Within r2SCAN, Au3AgTi2 (Imma) (remark: doubtful: the cell and its end members may not have kept one structure) is found to have an excess enthalpy over a mechanical mixture of P4/nmm TiAg2 and P4/nmm TiAu2 of -57.76 meV atom⁻¹.